hydrolytic cleavage by H3O⁺(aq) of the P–O bond in PH(O)(OCH2CH3)-OCH2CH3, explicit solvation by 3 further H2O, 1 mol dm⁻³ etchant, by an associative mechanism | r2SCAN-D4/SMD//B3LYP-D4 (remark: this method missed its lab check; a lower path may exist; probably too high, as the hydronium must stay beside the bond) | effective activation Gibbs energy at 25 °C (maximum rise above the lowest preceding minimum, reactants included): 121.2 kJ mol⁻¹ | log10 of the reaction rate per bond in 1/s from the Eyring equation at 25 °C with 1 M etchant: -8.4
aqueous reaction of OH⁻ and N(CH3)4⁺ with Si(NH2)2(OH)-NHSiH3 (a model cluster for Si3N4) that breaks the Si–N bond, microsolvated by 3 additional H2O, c(preassociated etchant) = 1 mol/L, associative path | LC-ωPBE-D3(BJ)/SMD//B3LYP-D4 (remark: this method missed its lab check; ωB97M-V's Si-N barriers are far below those from measured etch rates) | effective activation Gibbs energy at 25 °C (maximum rise above the lowest preceding minimum, reactants included): 62.9 kJ mol⁻¹ | log10 of the reaction rate per bond in 1/s from the Eyring equation at 25 °C with the preassociated etchant complex at 1 M: 1.8
aqueous Si(CH2SiH3)(OH)2-NHSiH3 + F⁻ reaction (Si–N cleavage, SiCN cluster model), explicit solvation by 3 further H2O, 1 mol dm⁻³ etchant, by an associative mechanism | ωB97M-V/C-PCM//B3LYP-D4 (remark: this method missed its lab check; ωB97M-V's Si-N barriers are far below those from measured etch rates) | effective activation Gibbs energy at 25 °C (maximum rise above the lowest preceding minimum, reactants included): 75.3 kJ mol⁻¹ | log10 of the reaction rate per bond in 1/s from the Eyring equation at 25 °C with 1 M etchant: -0.4
Ge–Ge scission by HF in aqueous media (germanium modeled as the Ge(GeH3)3–GeH3 cluster), with 3 extra water molecules treated explicitly, 1 mol L⁻¹ etchant, direct pathway involving no adduct | r2SCAN-D4/SMD//B3LYP-D4 (remark: this method missed its lab check; ωB97M-V's barriers for Ge and SiGe are far above those from measured etch rates) | effective activation Gibbs energy at 25 °C (maximum rise above the lowest preceding minimum, reactants included): 171.6 kJ mol⁻¹ | log10 of the reaction rate per bond in 1/s from the Eyring equation at 25 °C with 1 M etchant: -17.3
aqueous-phase Si–Si bond scission by water (aided by H3PO4) in the SiH(SiH3)2-SiH3 cluster model of Si, explicit solvation by 3 further H2O, 1 mol dm⁻³ etchant, by an associative mechanism | LC-ωPBE-D3(BJ)/SMD//B3LYP-D4 (remark: this method missed its lab check) | effective activation Gibbs energy at 25 °C (maximum rise above the lowest preceding minimum, reactants included): 171.1 kJ mol⁻¹ | log10 of the reaction rate per bond in 1/s from the Eyring equation at 25 °C with 1 M etchant: -17.2
aqueous cleavage of the Si-F bond of Si(OSiH3)(OH)2-F (a cluster model of fluorinated SiO2) by water, alternative associative route rather than the lowest found, in neat water with 3 additional explicit waters | ωB97M-V/C-PCM//B3LYP-D4 (remark: this method missed its lab check) | effective activation Gibbs energy at 25 °C (maximum rise above the lowest preceding minimum, reactants included): 86.4 kJ mol⁻¹
aqueous-phase scission of the Si-C linkage by F⁻ in the Si(CH3)2(OH)-CH3 cluster representing a low-κ organosilicate dielectric, with 3 extra water molecules treated explicitly, 1 mol L⁻¹ etchant, direct pathway involving no adduct | PBE0-D3(BJ)/SMD//B3LYP-D4 (remark: this method missed its lab check) | effective activation Gibbs energy at 25 °C (maximum rise above the lowest preceding minimum, reactants included): 172.8 kJ mol⁻¹ | log10 of the reaction rate per bond in 1/s from the Eyring equation at 25 °C with 1 M etchant: -17.5
the aqueous cleavage of the Si-O bond of Si(OH)2-O in the ring Si(OH)2O(SiH2O) (a cluster model of strained SiO2) by acid hydrolysis with H3O⁺, 3 further explicit waters, etchant at 1 mol/L, associative path | LC-ωPBE-D3(BJ)/SMD//B3LYP-D4 (remark: this method missed its lab check; probably too high, as the hydronium must stay beside the bond) | effective activation Gibbs energy at 25 °C (maximum rise above the lowest preceding minimum, reactants included): 52.3 kJ mol⁻¹ | log10 of the reaction rate per bond in 1/s from the Eyring equation at 25 °C with 1 M etchant: 3.6
aqueous cleavage of the Si-Ge bond of Si(OSiH3)3-GeH3 (a cluster model of SiGe under its native oxide) by HF, explicit solvation by 3 further H2O, 1 mol dm⁻³ etchant, by an associative mechanism | r2SCAN-D4/SMD//B3LYP-D4 (remark: this method missed its lab check; ωB97M-V's barriers for Ge and SiGe are far above those from measured etch rates) | effective activation Gibbs energy at 25 °C (maximum rise above the lowest preceding minimum, reactants included): 73.1 kJ mol⁻¹ | log10 of the reaction rate per bond in 1/s from the Eyring equation at 25 °C with 1 M etchant: 0.0
the aqueous cleavage of the Si-O bond of Si(OH)3-OTi(OH)3 (a cluster model of a silicate of Ti) by HF2⁻, 3 further explicit waters, etchant at 1 mol/L, an alternative to the lowest path found, associative path | r2SCAN-D4/SMD//B3LYP-D4 (remark: this method missed its lab check; the metal has fewer neighbors than in many solids, so may react far more easily than its film; the metal may hold too few waters; forms with a further bridge, which can be much lower, were left out) | effective activation Gibbs energy at 25 °C (maximum rise above the lowest preceding minimum, reactants included): 57.0 kJ mol⁻¹
Si-N cleavage reaction in silicon nitride wet etching by aqueous OH⁻ (model cluster SiF3-NHSiH3), explicit solvation by 3 further H2O, 1 mol dm⁻³ etchant, by an associative mechanism | PBE0-D3(BJ)/SMD//B3LYP-D4 (remark: this method missed its lab check; ωB97M-V's Si-N barriers are far below those from measured etch rates) | effective activation Gibbs energy at 25 °C (maximum rise above the lowest preceding minimum, reactants included): 54.5 kJ mol⁻¹ | log10 of the reaction rate per bond in 1/s from the Eyring equation at 25 °C with 1 M etchant: 3.2
aqueous cleavage of the Si-O bond of Si(CH3)3-OSi(OH)3 (a cluster model of a silylated oxide or low-k film) by H2O2 (keeping its O-O bond), explicit solvation by 3 further H2O, 1 mol dm⁻³ etchant, by an associative mechanism | r2SCAN-D4/SMD//B3LYP-D4 (remark: this method missed its lab check) | effective activation Gibbs energy at 25 °C (maximum rise above the lowest preceding minimum, reactants included): 124.7 kJ mol⁻¹ | log10 of the reaction rate per bond in 1/s from the Eyring equation at 25 °C with 1 M etchant: -9.1
the aqueous cleavage of the Si-Sn bond of SiH3-SnH3 (a cluster model of SiGeSn) by water, 3 further explicit waters, in pure water, direct path with no adduct | LC-ωPBE-D3(BJ)/SMD//B3LYP-D4 (remark: this method missed its lab check) | effective activation Gibbs energy at 25 °C (maximum rise above the lowest preceding minimum, reactants included): 92.0 kJ mol⁻¹ | log10(k_Eyring/s⁻¹) per bond at 25 °C in pure water: -3.3
silicon–carbon bond rupture by F⁻ together with NH4⁺ in water for the Si(OH)3–CH3 cluster representing a low-k organosilicate, microsolvated by 3 additional H2O, c(preassociated etchant) = 1 mol/L, associative path | r2SCAN-D4/SMD//B3LYP-D4 (remark: this method missed its lab check) | effective activation Gibbs energy at 25 °C (maximum rise above the lowest preceding minimum, reactants included): 149.0 kJ mol⁻¹ | log10 of the reaction rate per bond in 1/s from the Eyring equation at 25 °C with the preassociated etchant complex at 1 M: -13.3
aqueous cleavage of the Si-Si bond of SiH(OH)-SiH2 in the ring SiH(OH)(SiH2)3 (a cluster model of amorphous silicon) by OH⁻, adduct-free direct alternative to the lowest reaction path identified, at 1 M etchant with 3 more explicit waters | PBE0-D3(BJ)/SMD//B3LYP-D4 (remark: this method missed its lab check) | effective activation Gibbs energy at 25 °C (maximum rise above the lowest preceding minimum, reactants included): 61.7 kJ mol⁻¹
aqueous cleavage of the Al-O bond of Al(OH)2(H2O)-OSi(OH)3 (a cluster model of a silicate of Al) by oxalic acid, 3 extra explicit H2O, [etchant] = 1 M, incoming ligand coordinates to the metal first | PBE0-D3(BJ)/SMD//B3LYP-D4 (remark: this method missed its lab check; the metal has fewer neighbors than in many solids, so may react far more easily than its film; the metal may hold too few waters; ωB97M-V's barriers on metals are below measured ones; forms with a further bridge, which can be much lower, were left out) | effective activation Gibbs energy at 25 °C (maximum rise above the lowest preceding minimum, reactants included): 54.4 kJ mol⁻¹ | log10 of the reaction rate per bond in 1/s from the Eyring equation at 25 °C with 1 M etchant: 3.3
Si(OH)2F-OSi(OH)3 + 2 HF reaction (aqueous, Si-O cleavage, SiO2 cluster model), reactants plus 3 explicit H2O, preformed etchant complex conc. 1 M, associative mechanism, alt. to lowest path found | ωB97M-V/C-PCM//B3LYP-D4 (remark: this method missed its lab check) | effective activation Gibbs energy at 25 °C (maximum rise above the lowest preceding minimum, reactants included): 55.4 kJ mol⁻¹
the aqueous oxidation of the Si-H bond of Si(GeH3)(OH)2-H (a cluster model of SiGe) by HO2⁻, 3 further explicit waters, etchant at 1 mol/L, multistep oxidation | ωB97M-V/C-PCM//B3LYP-D4 (remark: this method missed its lab check) | effective activation Gibbs energy at 25 °C (maximum rise above the lowest preceding minimum, reactants included): 59.0 kJ mol⁻¹ | log10 of the reaction rate per bond in 1/s from the Eyring equation at 25 °C with 1 M etchant: 2.5
the aqueous cleavage of the Ge-Ge bond of GeH3-GeH3 (a cluster model of germanium) by water, 3 further explicit waters, in pure water, direct path with no adduct | ωB97M-V/C-PCM//B3LYP-D4 (remark: this method missed its lab check; rough, as its top isn't a saddle; ωB97M-V's barriers for Ge and SiGe are far above those from measured etch rates) | effective activation Gibbs energy at 25 °C (maximum rise above the lowest preceding minimum, reactants included): 184.1 kJ mol⁻¹ | log10(k_Eyring/s⁻¹) per bond at 25 °C in pure water: -19.5
the aqueous cleavage of the Si-N bond of Si(OH)2-NH in the ring Si(OH)2NH(SiH2NH)3 (a cluster model of silicon nitride) by water, 3 further explicit waters, in pure water, associative path | r2SCAN-D4/SMD//B3LYP-D4 (remark: this method missed its lab check; a lower path may exist; ωB97M-V's Si-N barriers are far below those from measured etch rates) | effective activation Gibbs energy at 25 °C (maximum rise above the lowest preceding minimum, reactants included): 69.2 kJ mol⁻¹ | log10(k_Eyring/s⁻¹) per bond at 25 °C in pure water: 0.7
Si–Si bond hydrolysis by liquid water at the (100)-like SiH2-Si edge site of the H-terminated Si10 cage cluster, alternative associative route rather than the lowest found, in neat water with 3 additional explicit waters | LC-ωPBE-D3(BJ)/SMD//B3LYP-D4 (remark: this method missed its lab check; rough, as a constrained structure stands in for a saddle) | effective activation Gibbs energy at 25 °C (maximum rise above the lowest preceding minimum, reactants included): 149.2 kJ mol⁻¹
Si–Ge bond-breaking step for Si(OSiH3)2(GeH3)-GeH3 + OH⁻ in aqueous solution (cluster model of the SiGe underlying the native oxide), explicit solvation by 3 further H2O, 1 mol dm⁻³ etchant, by an associative mechanism | r2SCAN-D4/SMD//B3LYP-D4 (remark: this method missed its lab check; ωB97M-V's barriers for Ge and SiGe are far above those from measured etch rates) | effective activation Gibbs energy at 25 °C (maximum rise above the lowest preceding minimum, reactants included): 32.9 kJ mol⁻¹ | log10 of the reaction rate per bond in 1/s from the Eyring equation at 25 °C with 1 M etchant: 7.0
breaking of the Si-Ge bond in a cluster model of SiGe, Si(OH)3-GeH3, on reaction with HF in the aqueous phase, explicit solvation by 3 further H2O, 1 mol dm⁻³ etchant, by an associative mechanism | r2SCAN-D4/SMD//B3LYP-D4 (remark: this method missed its lab check; ωB97M-V's barriers for Ge and SiGe are far above those from measured etch rates) | effective activation Gibbs energy at 25 °C (maximum rise above the lowest preceding minimum, reactants included): 47.4 kJ mol⁻¹ | log10 of the reaction rate per bond in 1/s from the Eyring equation at 25 °C with 1 M etchant: 4.5
wet-etch step in which aqueous H3PO4 breaks the In-N bond of [In(OH)3-NH2]⁻ (model cluster for InN at high pH), 3 extra explicit H2O, [etchant] = 1 M, incoming ligand coordinates to the metal first | LC-ωPBE-D3(BJ)/SMD//B3LYP-D4 (remark: this method missed its lab check; the metal has fewer neighbors than in many solids, so may react far more easily than its film; the metal may hold too few waters; ωB97M-V's barriers on metals are below measured ones) | effective activation Gibbs energy at 25 °C (maximum rise above the lowest preceding minimum, reactants included): 50.0 kJ mol⁻¹ | log10 of the reaction rate per bond in 1/s from the Eyring equation at 25 °C with 1 M etchant: 4.0
the aqueous cleavage of the Si-O bond of Si(OH)2F-OSiH3 (a cluster model of SiO2) by HF with H3PO4, 3 further explicit waters, etchant at 1 mol/L, its parts already together, associative path | ωB97M-V/SMD//B3LYP-D4 (remark: this method missed its lab check) | effective activation Gibbs energy at 25 °C (maximum rise above the lowest preceding minimum, reactants included): 45.8 kJ mol⁻¹ | log10 of the reaction rate per bond in 1/s from the Eyring equation at 25 °C with the preassociated etchant complex at 1 M: 4.8
the aqueous cleavage of the Si-N bond of Si(NH2)(OH)2-NHSiH3 (a cluster model of silicon nitride) by OH⁻, 3 further explicit waters, etchant at 1 mol/L, associative path | DLPNO-CCSD(T)/CBS//B3LYP-D4 plus ωB97M-V/SMD solvation (remark: this method missed its lab check; probably overstates the barrier, as another protonated group would leave first; ωB97M-V's Si-N barriers are far below those from measured etch rates) | effective activation Gibbs energy at 25 °C (maximum rise above the lowest preceding minimum, reactants included): 49.3 kJ mol⁻¹ | log10 of the reaction rate per bond in 1/s from the Eyring equation at 25 °C with 1 M etchant: 4.2
HF2⁻-induced splitting of Si(OH)F2-OSi(OH)3 (SiO2 model cluster) at its Si–O bond under aqueous conditions, plus 3 explicit H2O, etchant conc. 1 M, proceeding associatively on a path other than the lowest found | LC-ωPBE-D3(BJ)/SMD//B3LYP-D4 (remark: this method missed its lab check) | effective activation Gibbs energy at 25 °C (maximum rise above the lowest preceding minimum, reactants included): 49.4 kJ mol⁻¹
Si–H oxidation in SiH2(GeH3)–H (SiGe cluster model) by H2O2(aq), 3 extra explicit H2O, [etchant] = 1 M, multistep oxidation pathway | ωB97M-V/C-PCM//B3LYP-D4 (remark: this method missed its lab check) | effective activation Gibbs energy at 25 °C (maximum rise above the lowest preceding minimum, reactants included): 139.3 kJ mol⁻¹ | log10 of the reaction rate per bond in 1/s from the Eyring equation at 25 °C with 1 M etchant: -11.6
aqueous cleavage of the Si-N bond of Si(SiH3)2(NH2)-NHSiH3 (a cluster model of silicon-rich nitride) by acid hydrolysis with H3O⁺, explicit solvation by 3 further H2O, 1 mol dm⁻³ etchant, by an associative mechanism | LC-ωPBE-D3(BJ)/SMD//B3LYP-D4 (remark: this method missed its lab check; ωB97M-V's Si-N barriers are far below those from measured etch rates) | effective activation Gibbs energy at 25 °C (maximum rise above the lowest preceding minimum, reactants included): 28.1 kJ mol⁻¹ | log10 of the reaction rate per bond in 1/s from the Eyring equation at 25 °C with 1 M etchant: 7.9
hydrolytic cleavage of Ge–H by liquid water in the Ge(SiH3)(OH)2–H cluster representing SiGe, microsolvated by 3 additional waters, in pure water, associative channel | PBE0-D3(BJ)/SMD//B3LYP-D4 (remark: this method missed its lab check; ωB97M-V's barriers for Ge and SiGe are far above those from measured etch rates) | effective activation Gibbs energy at 25 °C (maximum rise above the lowest preceding minimum, reactants included): 127.4 kJ mol⁻¹ | log10(k_Eyring/s⁻¹) per bond at 25 °C in pure water: -9.5
aqueous cleavage of the Si-O bond of Si(CH3)-O at a corner of the cage Si4O6, whose other corners bear H (a cluster model of a low-k organosilicate) by HF2⁻, explicit solvation by 3 further H2O, 1 mol dm⁻³ etchant, by an associative mechanism | ωB97M-V/C-PCM//B3LYP-D4 (remark: this method missed its lab check) | effective activation Gibbs energy at 25 °C (maximum rise above the lowest preceding minimum, reactants included): 50.8 kJ mol⁻¹ | log10 of the reaction rate per bond in 1/s from the Eyring equation at 25 °C with 1 M etchant: 3.9
aqueous cleavage of the Si-Si bond of SiH2-SiH2 in the ring SiH2(SiH2)4 (a cluster model of amorphous silicon) by F⁻, explicit solvation by 3 further H2O, 1 mol dm⁻³ etchant, by an associative mechanism | ωB97M-V/SMD//B3LYP-D4 (remark: this method missed its lab check) | effective activation Gibbs energy at 25 °C (maximum rise above the lowest preceding minimum, reactants included): 80.6 kJ mol⁻¹ | log10 of the reaction rate per bond in 1/s from the Eyring equation at 25 °C with 1 M etchant: -1.3 | log10 of the dilute-limit bimolecular TST rate constant per bond in M⁻¹ s⁻¹ at 25 °C: -1.3